Simulation summary

thortveitite-type chromium(II) diphosphate was studied in r2SCAN+U, where its calculated density equals 3.57 g/cm^3 and its decomposition energy ΔEd (compound minus competing phases) equals 45 meV per atom.